Formula, Symmetry, System, Theory, Remark, Result
amorphous oxide of Ga and Zn in the atomic ratio 1:2, -, "Ga atom (with a share of the trapped electrons; neighbours O at 1.88, 1.90 and 1.91 Å; nearest metal Zn at 2.42 Å; 4.68 Å from the defect) at interstitial H (charge -1; as a hydroxyl; nearest metals Ga at 2.5 Å, Zn at 2.6 Å, Zn at 2.7 Å, Zn at 2.8 Å and Ga at 2.8 Å)", r²SCAN ΔSCF, "not checked against measurements; a learned potential made the glass; metals trap two of the electrons, and in HSE06 such forms are almost never as stable as charge +1; without the cell's charged background, about 0.2 eV higher per unit of positive charge", core-level Ga 2p binding-energy shift (relative to its element's mean in the defect-free film) -0.51 eV
orthorhombic HfO2, Pca2_1, "H_i-N_O pair, charge -1, spin 1/2, on the O site with 3 Hf at a mean 2.10 Å, about C1 symmetry, nucleus: Hf with 7 O at 2.06 to 2.22 Å, 3.54 Å from the atom with the most spin", PBEsol on HSE06 geometries, this charge is never the stable one; the electron may be partly the host's own, net spin on the atom (in its Voronoi cell) 0.029 electrons
Si(100)-(2×1) with one OH and one H coadsorbed on each dimer in a non-alternating arrangement along the row, -, "C atom (in a molecule with no bond to the surface; bonded to 3 H and Si; one of 3 alike) of intact adsorbed SiMe3(OMe), adsorbate coverage of 0.85 per nm²", r²SCAN+rVV10, "the surface is metastable, as it has a lower form", bond length C-H 1.09 Å; bond length C-Si 1.86 Å; height above the adsorbate-free surface's top heavy atom 3.3 Å
zinc-blende ZnS, F-43m, "Ag on Zn's site next to a vacancy of S, in its lowest form at each charge", DD-r²SCAN, not checked against measurements, "relaxation volume (charge +1, Fermi level at the valence band top) 21.0 Å³; relaxation volume (charge +1, Fermi level at the conduction band bottom) 30.9 Å³; slope of the formation energy with tensile biaxial strain in the (001) plane (charge +1, Fermi level at the valence band top) -84 meV/%; slope of the formation energy with tensile strain under uniaxial stress along [110] (charge +1, Fermi level at the valence band top, minimum over orientations) -58 meV/%; slope of the formation energy with tensile strain under uniaxial stress along [110] (charge +1, Fermi level at the valence band top, maximum over orientations) -27 meV/%"